{"compound": "amorphous Si3N4 with 4.3 NH2 and 4.3 NH per nm²", "system": "inhibitor layer of acetic acid (bound by AcOH + NH2* → C2H3O2* + NH3), 1.16 nm² cell", "method": "optB88-vdW//r2SCAN+rVV10", "remark": "r2SCAN+rVV10 missed its lab check on layers' densities and losses; one patch of a glass that a learned potential made; the slab has a lower form", "θ_sat, until sites run out or further molecules gain over 0.6 eV less than the first [molecules per nm²]": 4.3}
{"compound": "amorphous SiO2 with 4.1 OH per nm²", "system": "inhibitor layer of methoxytrimethylsilane (bound by SiMe3(OMe) + H* → SiC3H9* + CH4O), 1.45 nm² cell", "method": "rev-vdW-DF2//r2SCAN+rVV10", "remark": "r2SCAN+rVV10 missed its lab check on layers' densities and losses; one patch of a glass that a learned potential made; the slab has a lower form; this layer may not form", "θ_sat, until sites run out or further molecules gain over 0.5 eV less than the first [molecules per nm²]": 2.8}